DFT results

[r²SCAN] Hf1 P2 S6 in Fdd2: V/N = 27.7 A^3/atom
[r²SCAN] Co9Si in R-3m, (10-17) surface: surface energy γ = 2.45 J m-2
[HSE06] ordered Cd0.5Zn0.5Te in P-4m2: calculated E_g (direct) = 1.75 eV, calculated band gap in the presence of spin-orbit coupling = 1.45 eV
[r²SCAN+rVV10] Cs1 Sb1(001) surface in P2_1/c: surface energy γ = 0.22 J m-2